Computed values

tetragonal RuIr2Zn (space group P4/mmm, no. 123) was studied in r²SCAN, where its volume per atom equals 14 A^3/atom.

Within HSE06, triclinic C9H11CdCl2NO6 (space group P-1, no. 2) is found to have a calculated energy band gap of 4.2 eV.

Within r²SCAN, orthorhombic Ta4Cr3Fe (space group Pmmm, no. 47) is found to have an interband contribution to ε2 at 3 eV of 26 and an interband contribution to ε2 at 5 eV of 16.

Within r²SCAN+rVV10, SrCuSbSe3 (space group P21/m) is found to have a splitting of the top two valence bands of 0.20 eV.

Within r²SCAN, Y2CoPtAl4 (space group Amm2) is found to have a Re εr at 633 nm wavelength of -0.41 and an imaginary part of the dielectric constant at a wavelength of 633 nm of 20.

Within r²SCAN+rVV10, triclinic C26H36CoN2O14 (space group P-1, no. 2) is found to have a mean Bader charge on nitrogen atoms of -1.33 e, a mean Bader charge on hydrogen atoms of 0.32 e, a mean Bader charge on cobalt atoms of 1.45 e, a mean Bader charge on carbon atoms of 0.27 e and a mean Bader charge on oxygen atoms of -1.26 e.

Within HSE06, monoclinic Ag2SiSe3 (space group Cc, no. 9) is found to have a calculated energy band gap of 2.0 eV.

Within r²SCAN, monoclinic Ca4Ni3C4N (space group C2/m, no. 12) is found to have a nickel 3d occupation number per atom of 8.8, a band center ε_3d − EF of occupied Ni states of -2.38 eV, a carbon 2p occupation number per atom of 3.3, a band center ε_2p − EF of occupied C states of -5.05 eV, a nitrogen 2p occupation number per atom of 4.5 and a band center ε_2p − EF of occupied N states of -5.94 eV.

Within r²SCAN, monoclinic Ca3Mg2Pd4 (space group C2/m, no. 12) is found to have an elastic stiffness C44 of 28.3 GPa, an elastic stiffness C55 of 21.4 GPa, an elastic stiffness C66 of 24.0 GPa, an elastic stiffness C15 of 1.8 GPa, an elastic stiffness C25 of 1.9 GPa and an elastic stiffness C35 of 3.4 GPa.

Within r²SCAN, rhombohedral Ac2H4Se (space group R-3m, no. 166) is found to have a mean Bader charge on actinium atoms of 2.03 e, a mean Bader charge on hydrogen atoms of -0.68 e and a mean Bader charge on selenium atoms of -1.33 e.

rhombohedral Ca2MnNpO6 (space group R-3, no. 148) was studied in HSE06, where its calculated energy band gap equals 2.0 eV.

Within r²SCAN+U, FeGeO3 (space group C2/c) is found to have a formation energy per atom of -1.7 eV per atom.